First-principles data

Calculations on IrTe2 in C2/m with DFT-PBE yield a density of electronic states g(E) within roughly 0.4 eV on either side of the Fermi level of 0.276 states/eV per atom.
With DFT-PBEsol, we obtain for a Zn dopant on a Ga site in GaAg₃ in Pm3̄m, cubic (1 in 8) (remark: doubtful) a density of electronic states g(E) within roughly 0.4 eV on either side of the Fermi level of 0.335 states/eV per atom.
Calculations on a Cd dopant on a Mn site in crednerite MnCuO₂ (1 in 9) with DFT-PBEsol (remark: not the ground state) yield a density of electronic states g(E) within roughly 0.4 eV on either side of the Fermi level of 0.290 states/eV per atom, a spin polarization near the Fermi level of 58.71 %, a total magnetization of the cell of 31 Bohr magnetons and a largest local magnetic moment (spin contribution) of 3.232 Bohr magnetons.
Calculations on an Ag dopant on a Sr site in Sc₂Sr₂CAs₂ in P6̄m2, hexagonal (1 in 8) with DFT-PBEsol yield a density of electronic states g(E) within roughly 0.4 eV on either side of the Fermi level of 0.370 states/eV per atom.